Calculations on Ba2SnTe4 in I4/mmm with PBEsol yield a mean atomic volume of 39.0 Å³ per atom.
With r2SCAN, we obtain for trigonal Al2NP in P3m1 a mean atomic volume of 15.0 Å³ per atom.